First-principles data

Compound	Space group	Theory	Density of states at the Fermi level [per eV per atom]
Am2O2Cl	P-3m1, #164	DFT (r2SCAN)	1.15
Y5AsTe5	C2/m, #12	r2SCAN+rVV10	0.33
Nb5Fe4Si4	I4/m, #87	DFT (r2SCAN)	0.44
SrLaSe2	P4/mmm, #123	r2SCAN+rVV10	0.36